{"formula": "amorphous HfO2 with 6.7 OH per nm², then modified (OH replaced by Cl: 3.3 per nm²)", "case": "recoil ejection of HfCl from the surface, kick along the outward normal to the group HfCl as a whole with ligands that it shared with its neighbours, which has 5 Hf-O, 1 Hf-Cl and 1 Cl-Hf bonds to the surface and whose Hf lies 3.39 Å below the highest atom, 1.19 nm² cell at 0 K", "xc": "RPBE on r2SCAN geometries", "remark": "not checked against measurements; a learned potential made the glass", "frozen-atom removal energy (to take neutral HfCl far away with every atom frozen) [eV]": 18.29}